First-principles data

Ni5GeAs in P4/mmm, neutral Ge vacancy, 28-atom cell, from the pure elements by HSE (remark: doubtful: it includes the strain energy of another functional's geometry) => defect formation energy 2.79 eV